Computed values

When the neutral V_Tl defect (next to 2 In, 6 Tl and 4 Y) in Y2Tl5In [I4/mmm, No. 139] (32-atom cell) is calculated with DFT-LDA, the DOS within ~0.4 eV of EF is 0.540 states/eV per atom.
When the Ti_Hf defect in HfTa4C5 [R-3m, No. 166] (1 in 4) is calculated with PET-OMAD-S (machine-learned potential), the substitutional energy is 0.22 eV.
When an ultrathin sheet of InS [C2/m, No. 12] (1 layer) is calculated with PBE+D3(BJ), the cleavage energy Ecl is 0.50 J/m².
We ran DFT (PBEsol) on the ordered W0.2Mo0.8 (010) surface [Fmmm, No. 69] (6.7 Å film) and found that its mean nearest-neighbour distance is 2.655 Å, its film thickness measured between the outermost atomic centers is 4.303 Å and its minimum interatomic distance is 2.648 Å.